{"formula": "Ga2BN3", "sg": "Imm2, no. 44", "case": "at a pressure of 2.5 GPa", "xc": "r2SCAN", "volume per atom [A^3/atom]": 9}
{"formula": "La-Y-In compound La3YIn4", "sg": "P4/mmm, no. 123", "case": "ε_[100] = +4.5%, uniaxial", "xc": "PBEsol", "remark": "doubtful: the k-mesh, or the interpolation on it, may be too coarse", "ΔE vs. the undeformed cell [meV per atom]": 2.870, "stress along the uniaxial loading direction (positive for tension) [GPa]": 0.488}
{"formula": "Mn-Pt-Co-Ni compound MnPtCo3Ni3", "sg": "Amm2, no. 38", "xc": "BEEF-vdW", "computed bandgap [eV]": 0.0}
{"formula": "ordered Mo2In0.5Al0.5C", "sg": "P-6m2, no. 187", "xc": "r2SCAN", "volume per atom [A^3/atom]": 14}
{"formula": "Al6BAs7", "sg": "R3m, no. 160", "xc": "r2SCAN", "directionally averaged hole effective mass (harmonic mean) [mₑ]": 0.229}
{"formula": "lead cadmium selenide (Pb3CdSe4)", "sg": "P4/mmm, no. 123", "case": "ε_[110] = -4.5%, uniaxial", "xc": "PBEsol", "volume per atom [A^3/atom]": 26}
{"formula": "Cs-K-Au-Bi compound Cs3K2AuBi2", "sg": "R-3m, no. 166", "case": "+1.8% shear deformation between [0001] and [11-20]", "xc": "HSE06", "computed bandgap [eV]": 1.0}
{"formula": "WCo4Cu", "sg": "F-43m", "xc": "PBEsol", "volume per atom [A^3/atom]": 11}